First-principles data

MoGaO₃ in C2/c, (110)-oriented surface, 13.4 Å film by r²SCAN (remark: not the ground state) => γ_surf 1.03 J/m^2
HfSiC2 in P63mc, Sn substituting for Si (site 2 of 2), 1 in 12 by GGA-PBEsol => substitutional energy 1.18 eV
Cs₂AsPS₆ in Imm2 by PET-MAD-S 1.6 (machine-learned potential) => E_form -0.77 eV/atom
Mo₂S₂SeTe, sulfur-site arsenic (As_S) (site 2 of 2) in a sheet, 12.5% As by r²SCAN (remark: doubtful) => E_vac − E_CBM 4.99 eV
Cu2MnSiS4 in I-42m, neutral Mn vacancy, 32-atom cell by HSE => calculated max. energy gap near E_F 1.945 eV, calculated HOMO-LUMO gap 0.000 eV, total spin magnetic moment of the cell 13 Bohr magnetons, highest spin moment of any atom 4.460 Bohr magnetons
barium chromate(V) in R-3m, barium-site strontium (Sr_Ba) (6-fold site), 1 in 6 by HSE (remark: doubtful: the cells may differ in a second way, such as a distortion that only some of them made, so their differences needn't come from the stated change) => density of states N(E) averaged over approximately E_F ± 0.4 eV 0.000 states/eV per atom
TiMoTe4 in P-3m1, I substituting for Te (site 1 of 4), 1 in 24 by r2SCAN+rVV10 => substitutional energy -0.59 eV
MgZrNb₂O₈ in C2, neutral antisite magnesium on the niobium sublattice (Mg_Nb) (site 1 of 2), 24-atom cell, from the pure elements by GGA-PBEsol => E_f 7.76 eV
Ba₄Ru₄AsP₃ in I4mm by r2SCAN+SOC => volume per atom 27.9 Å^3/atom
BaSrPt in F-43m, platinum-site aluminum (Al_Pt), 1 in 8 by HSE (remark: doubtful: the moment doesn't fit the electron count, so bands are partly filled on this k-mesh) => calculated HOMO-LUMO gap 0.000 eV, total spin magnetic moment of the cell 1.75 Bohr magnetons, highest spin moment of any atom 0.070 Bohr magnetons
Ta₄Mo₃Ir in Pmmm, neutral tantalum vacancy defect (Vac_Ta) (next to 8 Mo), 32-atom cell, from the pure elements by GGA-PBEsol => E_f 5.20 eV
NbTi₃O₈ in Cm by HSE => density of states N(E) averaged over approximately E_F ± 0.4 eV 0.280 states/eV per atom
YLuNb₂O₈ in P2, neutral niobium vacancy defect (Vac_Nb) (site 2 of 2), 24-atom cell by LAK => calculated max. energy gap near E_F 1.827 eV, calculated HOMO-LUMO gap 0.098 eV
Ba₄NiO₆ in R-3c, neutral barium vacancy defect (Vac_Ba) (6-fold site), 44-atom cell, from the pure elements by GGA-PBEsol (remark: doubtful) => E_f 6.08 eV
LaPt4Ge12 in Im-3, neutral Ge-on-Pt antisite, 34-atom cell, from the pure elements by MACE-MPA-0 (machine-learned potential) => E_f 1.87 eV
Cs₂NbClI₅ in I4mm, chlorine-site tellurium (Te_Cl), 1 in 4 by r2SCAN+SOC (remark: doubtful: it includes the strain energy of another functional's geometry) => substitutional energy 1.58 eV
Hf2ZrTiN4 in P3m1, (11-20) surface, 4.6 Å film by r²SCAN => density of states N(E) averaged over approximately E_F ± 0.2 eV 0.611 states/eV per atom
HfRhSi in Pnma by GGA-PBEsol => θ_D from elastic constants 414.2 K
BaBi₂O₆ in P-31m, oxygen-site phosphorus (P_O), 1 in 18 by MACE-MPA-0 (machine-learned potential) => substitutional energy 0.91 eV
AlB2-type TaB2 in P6/mmm by optB88-vdW => density of states N(E) averaged over approximately E_F ± 0.4 eV 0.342 states/eV per atom
Ba4Ti3O10 in Fmm2, P substituting for O (site 2 of 4), 1 in 20 by r2SCAN+rVV10 => calculated max. energy gap near E_F 0.421 eV, calculated HOMO-LUMO gap 0.421 eV
AsTe2 in P21, neutral Te vacancy (site 1 of 4), 36-atom cell by r2SCAN+D3(BJ) => calculated HOMO-LUMO gap 0.033 eV
Ba₂MgF₆ in P-3m1, neutral oxygen in an interstitial position (Oᵢ), 27-atom cell, from the pure elements by r2SCAN+D3(BJ)-ATM => E_f 3.43 eV
Ba6Pt2PdAu in R3, Mn substituting for Pt (site 1 of 2), 1 in 6 by GGA-PBEsol => substitutional energy 3.42 eV